First-principles data

ReSSe (space group Imm2) by GGA-PBE => magnetization M 0.09 μB/atom
Mo3ReS4Se4 (space group P3m1), -2.25% biaxial strain in the (0001) plane, other dimensions held by PBE+D3(BJ) => magnetization M 0.00 μB/atom
vacancy-ordered double perovskite caesium hexachloromolybdate(IV) by AM05 => magnetization M 0.22 μB/atom
zb-manganese monoarsenide by MS2 => magnetization M 1.91 μB/atom; vs experiment: MnAs (phase not stated): saturation moment per atom 1.7 μB (low-temperature saturation value)